We ran DFT-PBEsol on O6 Si5 [P2$_{1}$/c, no. 14] (remark: doubtful: it includes the strain energy of another functional's geometry) and found that its formation energy from the elements is -1.9 eV/atom. When Cd1 Ge1 Sb2 Se5 [P3m1, no. 156] is calculated with HSE06@PBE (remark: doubtful: the step to a band edge, which was taken from another method's bands, may not hold here), the calculated E$_{g}$^dir is 0.513 eV.